Calculated properties

r²SCAN run on tetragonal Nb₅Cr₄Ru (#123) finished: interband ε_2 at 3 eV = 26, interband ε_2 at 5 eV = 18
r²SCAN+rVV10 run on Rb2GeP2 (Ibam) finished: mean Bader atomic volume of rubidium = 30.0 Å3, mean Bader atomic volume of germanium = 15.9 Å3, mean Bader atomic volume of phosphorus = 38.0 Å3
r²SCAN run on tetragonal La₂Ni₂Cu (#127) finished: mean Bader atomic volume of lanthanum = 22.1 Å3, mean Bader atomic volume of nickel = 18.4 Å3, mean Bader atomic volume of copper = 21.8 Å3
r²SCAN run on rhombohedral Y₂CoOs₃ (#166) finished: abs(m_spin) on Co (SOC) = 1.50 Bohr magnetons, total spin moment M_spin with spin–orbit coupling (SOC) = 1.16 μB per formula unit
r²SCAN+rVV10 run on monoclinic FrK₅Cl₆ (#12) finished: VB1–VB2 splitting = 0.00 eV
r²SCAN run on hexagonal Hf₃N (#182) finished: wavelength of the dip in reflectivity = 570 nm, reflectance at the dip minimum = 43 %
r²SCAN+rVV10 run on monoclinic La₄SnTe₂Se (#10) finished: E_f = -1.8 eV per atom
r²SCAN run on LaIrAl (Pnma) finished: DOS at the Fermi level = 0.57 per eV per atom
r²SCAN+U run on monoclinic Ba₂Ti₁₃O₂₂ (#4) finished: energy above hull (E_hull) = 0.0 meV atom⁻¹, ρ_calc = 4.85 g/cc
r²SCAN run on Zr3NbBi (C2/m) finished: average volume per atom = 23 A^3/atom
r²SCAN shifted to the HSE06 gap run on rhombohedral rubidium cadmium fluoride (#167) finished: absorption threshold for vertical transitions at α = 1 μm⁻¹ = 6.87 eV, theoretical absorption onset energy minus bandgap = 1.59 eV, absorption threshold for vertical transitions at α = 10 μm⁻¹ = 7.26 eV, linear absorption coefficient (direct transitions, 589 nm) = 0.00 per μm, ideal solar cell efficiency for a 0.5 μm thick absorber with direct absorption only = 0.0 %
r²SCAN run on Ca4PdGe3 (Pmm2) finished: mean Bader charge on calcium atoms = 1.36 e, mean Bader charge on palladium atoms = -1.51 e, mean Bader charge on germanium atoms = -1.30 e
r²SCAN run on elpasolite K2LiScF6 (Fm-3m) finished: average volume per atom = 13 A^3/atom
r²SCAN run on monoclinic MgSc₃Hf₂N₆ (#12) finished: theoretical E_gap with SO coupling = 0.00 eV
r²SCAN run on monoclinic Na₂NpTi₂S₆ (#12) finished: mean Bader atomic volume of sodium = 9.4 Å3, mean Bader atomic volume of neptunium = 18.9 Å3, mean Bader atomic volume of titanium = 9.7 Å3, mean Bader atomic volume of sulfur = 30.0 Å3
r²SCAN+U run on monoclinic BiCrBO₅ (#15) finished: theoretical E_gap with SO coupling = 0.00 eV